Computed values

- HfNbCSi [R3m]: SCAN density of electronic states g(E) within roughly 0.2 eV on either side of the Fermi level 0.698 states/eV per atom, mean magnitude of the group velocity on the Fermi surface 3.466 10⁵ m/s
- Pt6Ag2Zn [Fmmm], under biaxial strain of +3.6% in the (001) plane: r2SCAN+SOC density of electronic states g(E) within roughly 0.2 eV on either side of the Fermi level 0.861 states/eV per atom
- IrNiCu3Al5 [Cm], [100]–[010] shear strain: +4.5%: OFR2 density of electronic states g(E) within roughly 0.2 eV on either side of the Fermi level 0.316 states/eV per atom
- Ni4Sn3Bi [Cm]: GGA-PBEsol density of electronic states g(E) within roughly 0.2 eV on either side of the Fermi level 0.496 states/eV per atom
- CrNi2AuN [P4/mmm]: r²SCAN (remark: not the ground state) density of electronic states g(E) within roughly 0.2 eV on either side of the Fermi level 0.625 states/eV per atom, degree of spin polarisation around EF 8.45 %, largest local magnetic moment (spin contribution) 3.021 Bohr magnetons
- rhombohedral Bi [R-3m], under biaxial strain of -1% in the (10-10) plane: rev-vdW-DF2 density of electronic states g(E) within roughly 0.2 eV on either side of the Fermi level 0.112 states/eV per atom
- Fe2MnPd [Fm-3m], external pressure of 20 GPa: MS-PBEl density of electronic states g(E) within roughly 0.2 eV on either side of the Fermi level 1.117 states/eV per atom, mean magnitude of the group velocity on the Fermi surface 2.331 10⁵ m/s, degree of spin polarisation around EF -2.89 %, largest local magnetic moment (spin contribution) 2.636 Bohr magnetons
- NiAgCu6 [P2/m], at 7.5 GPa: HSE density of electronic states g(E) within roughly 0.2 eV on either side of the Fermi level 0.231 states/eV per atom
- Nb3B4 [Immm], under biaxial strain of +2.4% in the (010) plane: rev-vdW-DF2 density of electronic states g(E) within roughly 0.2 eV on either side of the Fermi level 0.300 states/eV per atom
- NiNb4 [C2/m], constrained to the WNb4 lattice: GGA-PBEsol density of electronic states g(E) within roughly 0.2 eV on either side of the Fermi level 1.150 states/eV per atom
- LuMn2Sn2 [I4/mmm], under biaxial strain of -1.5% in the (100) plane: HISS (remark: not the ground state) density of electronic states g(E) within roughly 0.2 eV on either side of the Fermi level 0.475 states/eV per atom, largest local magnetic moment (spin contribution) 4.497 Bohr magnetons, energy relative to the unstrained structure 3.186 meV atom⁻¹, avg. in-plane stress (+ = tension) -1.498 GPa
- WIrNi4 [F-43m], (001) in-plane biaxial strain of -1.5%, no out-of-plane cell relaxation: GGA-PBEsol density of electronic states g(E) within roughly 0.2 eV on either side of the Fermi level 1.011 states/eV per atom, energy relative to the unstrained structure 12.05 meV atom⁻¹, avg. in-plane stress (+ = tension) -11.37 GPa
- VSeS [R-3m], constrained to the TaSeS lattice: rMS-RPBEl density of electronic states g(E) within roughly 0.2 eV on either side of the Fermi level 0.480 states/eV per atom, degree of spin polarisation around EF 90.95 %, largest local magnetic moment (spin contribution) 1.295 Bohr magnetons
- Mg3LaZr2 [P4/mmm]: mBEEF (remark: doubtful) density of electronic states g(E) within roughly 0.2 eV on either side of the Fermi level 1.035 states/eV per atom
- FeCoPtNi [Pmmm], under biaxial strain of +0.5% in the (001) plane: GGA-PBEsol density of electronic states g(E) within roughly 0.2 eV on either side of the Fermi level 0.764 states/eV per atom, degree of spin polarisation around EF -41.18 %, largest local magnetic moment (spin contribution) 2.854 Bohr magnetons, energy relative to the unstrained structure 0.618 meV atom⁻¹, avg. in-plane stress (+ = tension) 1.652 GPa
- FeCo3Al2 [P4/mmm], under uniaxial strain of +1% in the [001] direction, other dimensions fixed: PBEsol+SOC density of electronic states g(E) within roughly 0.2 eV on either side of the Fermi level 0.404 states/eV per atom, largest local magnetic moment (spin contribution) 2.769 Bohr magnetons, magnitude of the largest atomic orbital magnetic moment 0.051 Bohr magnetons
- NbWCoCu [Pmm2]: GGA-PBEsol density of electronic states g(E) within roughly 0.2 eV on either side of the Fermi level 0.724 states/eV per atom, mean magnitude of the group velocity on the Fermi surface 3.497 10⁵ m/s
- Fe3CoSi4 [R3], (0001) in-plane biaxial strain of +3.6%, no out-of-plane cell relaxation: WC density of electronic states g(E) within roughly 0.2 eV on either side of the Fermi level 0.801 states/eV per atom, degree of spin polarisation around EF -15.39 %, largest local magnetic moment (spin contribution) 0.773 Bohr magnetons
- CrSn2 [P6222]: v2-sregTM density of electronic states g(E) within roughly 0.2 eV on either side of the Fermi level 0.616 states/eV per atom, degree of spin polarisation around EF -0.22 %, largest local magnetic moment (spin contribution) 2.892 Bohr magnetons
- Sc2CS [R-3m]: LDA density of electronic states g(E) within roughly 0.2 eV on either side of the Fermi level 0.072 states/eV per atom
- MoCr2Ge [Ama2], (010) in-plane biaxial strain of -3%, no out-of-plane cell relaxation: vdW-DF2 density of electronic states g(E) within roughly 0.2 eV on either side of the Fermi level 0.661 states/eV per atom
- Ga2AlN2P [P3m1], external pressure of 15 GPa: M06-SX density of electronic states g(E) within roughly 0.2 eV on either side of the Fermi level 0.048 states/eV per atom
- CoNiPd4 [Amm2], constrained to the IrNiPd4 lattice: r²SCAN density of electronic states g(E) within roughly 0.2 eV on either side of the Fermi level 0.837 states/eV per atom, degree of spin polarisation around EF -63.59 %, largest local magnetic moment (spin contribution) 2.281 Bohr magnetons
- AuLi2S2 [I4/mmm]: SOGGA density of electronic states g(E) within roughly 0.2 eV on either side of the Fermi level 0.361 states/eV per atom